interstitial H in amorphous InGaZnO4 (cooled at 3 K/ps), 168-atom sample no. 8
functional: HSE06 (relaxed in HSE06) + transition-state theory with r²SCAN prefactors
remark: a learned potential made the glass; the activation energy is too high, to judge by measurements
activation energy of the defect's diffusivity (charge +1, 100 to 400 °C): 1.29 eV
log10 of the diffusivity's Arrhenius prefactor in cm²/s (charge +1, 100 to 400 °C): -1.7

H_i in a-In-Ga-Zn-O (In:Ga:Zn = 1:2:1), 171-atom sample no. 1
functional: r²SCAN + transition-state theory
remark: a learned potential made the glass; the activation energy is too high, to judge by measurements
activation energy of the defect's diffusivity (charge +1, 100 to 400 °C): 1.35 eV
log10 of the diffusivity's Arrhenius prefactor in cm²/s (charge +1, 100 to 400 °C): -0.8

interstitial H in amorphous Ga2O3, 180-atom sample no. 5
functional: DD-PBE0 + transition-state theory with r²SCAN prefactors
remark: a learned potential made the glass; the activation energy is too high, to judge by measurements; the highest saddle's energy is only estimated
activation energy of the defect's diffusivity (charge +1, 100 to 400 °C): 1.39 eV
log10 of the diffusivity's Arrhenius prefactor in cm²/s (charge +1, 100 to 400 °C): -1.4

V_O defect in amorphous In-Ga-Zn oxide, In/Ga/Zn = 5/1/3, 168-atom sample no. 1
functional: DD-PBE0 + transition-state theory with r²SCAN prefactors
remark: a learned potential made the glass; not checked against measurements; a lower path may be missing
activation energy of the defect's diffusivity (charge +2, 100 to 400 °C): 1.21 eV
log10 of the diffusivity's Arrhenius prefactor in cm²/s (charge +2, 100 to 400 °C): -3.0

H at an interstitial site in amorphous In-Zn oxide (In:Zn = 5:1 at. ratio), mean over samples
functional: HSE06 + transition-state theory with r²SCAN prefactors
remark: a learned potential made the glass; the activation energy is too high, to judge by measurements
activation energy of the defect's diffusivity (charge +1, 100 to 400 °C): 1.17 eV

H_i in a-In-Ga-Zn-O (In:Ga:Zn = 2:1:1), 171-atom sample no. 7
functional: HSE06 + transition-state theory with r²SCAN prefactors
remark: a learned potential made the glass; the activation energy is too high, to judge by measurements
activation energy of the defect's diffusivity (charge +1, 100 to 400 °C): 1.17 eV
log10 of the diffusivity's Arrhenius prefactor in cm²/s (charge +1, 100 to 400 °C): -0.9

H_i in a-In-Ga-Zn-O (In:Ga:Zn = 1:4:1), 174-atom sample no. 2
functional: DD-PBE0 + transition-state theory with r²SCAN prefactors
remark: a learned potential made the glass; the activation energy is too high, to judge by measurements
activation energy of the defect's diffusivity (charge +1, 100 to 400 °C): 1.38 eV
log10 of the diffusivity's Arrhenius prefactor in cm²/s (charge +1, 100 to 400 °C): -1.8

V_O defect in amorphous In-Ga-Zn oxide, In/Ga/Zn = 4/1/1, mean over samples
functional: DD-PBE0 + transition-state theory with r²SCAN prefactors
remark: a learned potential made the glass; not checked against measurements
activation energy of the defect's diffusivity (charge +2, 100 to 400 °C): 1.36 eV